Calculated properties

hcp ruthenium, chromium-vacancy complex, at the global minimum of its migration energy profile by GGA-PBEsol => local magnetic moment on the solute atom 0.0 μB, change in total magnetic moment due to the defect 0.0 μB
alpha-tin monoxide, scandium replacing tin by HSE06 + a hydrogenic model with r²SCAN's band mass (remark: an unsure finite-size correction; less sure for a partly filled d or f shell; this method missed its lab check) => E(0/+1) - E_VBM 0.33 eV, E_CBM - E(0/+1) 0.01 eV
C–N bond cleavage in chemisorbed CN, leaving C and N adatoms on Ir(111) by harmonic transition-state theory on r²SCAN+rVV10//rev-vdW-DF2 (remark: the same calculation in rev-vdW-DF2 missed its lab check on barriers) => log10 k_fwd (s⁻¹) at 200 °C -3.8, log10 k_fwd (s⁻¹) at 300 °C -1.0, log10 k_fwd (s⁻¹) at 400 °C 1.0, common logarithm of the rate constant of the back reaction in s⁻¹ per site, at 300 °C and unit coverages -5.3
surface reaction CHCC(ads) + O(ads) → CCC(ads) + OH(ads) on Mo(111) by optB88-vdW//rev-vdW-DF2 (remark: the same calculation in rev-vdW-DF2 missed its lab check) => Ea relative to separately adsorbed reactants 1.59 eV
amorphous Si₃N₄ surface with 4.3 NH₂ and 4.3 NH groups per nm², surface N atom (bonded to 2 H and Si, and to Hf of the adsorbate; level with the adsorbate-free surface's top heavy atom) beside intact adsorbed HfI4, surface coverage 0.86 nm⁻² by r²SCAN+rVV10 (remark: one small patch, and a learned potential made the glass; the surface is metastable, as it has a lower form; at best metastable, as a reacted form is lower) => r(N-H) 1.02 Å, r(N-Si) 1.77 Å, surface–adsorbate N–Hf bond length 2.34 Å
Y3AlC3 (Pmma), r2SCAN structure, axes b < a < c by r²SCAN (remark: without dispersion, so weakly bound layers or chains may lie too far apart) => Sharvin conductance per unit area through the (111) plane 0.349 ×10¹⁵ S/m²
amorphous TiO₂ with 4.1 OH per 100 Å² of surface, reaction MoCl5 → MoCl4* + Cl* at a full inhibitor layer of trimethoxy(propyl)silane (bound by Si(nPr)(OMe)3 + H* → SiC5H13O2* + CH4O; 2.0 per nm²), slab cell with a surface area of 1.46 nm² by HSE06-D3(BJ)//r²SCAN+rVV10 (remark: not checked against measurements; one patch of a glass that a learned potential made) => ΔE_rxn (separated reactants → adsorbed products) -1.92 eV
4H-SiC (P63mc), F on C's site, 4H polytype, hexagonal (h) C site, neutral, 1 unpaired electron, F relaxed off the site, 1e20 defects/cm³, 300 K, relaxation-time approximation by r²SCAN + T-matrix and Boltzmann transport (remark: this method missed its lab check; leaves out scattering by the defect's spin or reorientation; may not be converged in the phonon mesh; rough, as a distortion around the defect is nearly unstable) => frequency below which phonons contribute 50% of κL 2.4 THz, phonon mean free path (MFP) at which cumulative κ reaches 50% of the total 1900 nm